Simulation summary

## ordered W$_{0.25}$Mo$_{0.75}$Te$_{2}$ (space group Imm2)
r²SCAN+SOC results
remark: doubtful
electron effective mass: 0.51 m_e

## Al5As4Sb (space group I-4m2)
DFT-PBEsol results
electron effective mass: 0.34 m_e

## K2FCl (space group R-3m)
DFT-r2SCAN results
electron effective mass: 0.50 m_e

## LiCaAs (space group P-6m2)
DFT-PBEsol results
remark: doubtful: the gap is so narrow that the bands may be inverted
electron effective mass: 0.59 m_e

## Pb4SnTe5 (space group Immm)
DFT-PBEsol results
remark: doubtful
electron effective mass: 0.12 m_e

## Ca3PBrI2 (space group Pm)
r²SCAN+SOC results
electron effective mass: 0.70 m_e

## In$_{2}$N$_{7}$Sc$_{4}$Y (space group R3m)
DFT-r2SCAN results
electron effective mass: 0.52 m_e

## Al$_{4}$BP$_{5}$ (space group I-4m2)
DFT-PBEsol results
electron effective mass: 0.37 m_e